Calculated properties

| compound | symmetry | functional | E_f [eV per atom] |
|---|---|---|---|
| spinel magnesium scandium selenide | Fd-3m | DFT (r2SCAN) | -1.84 |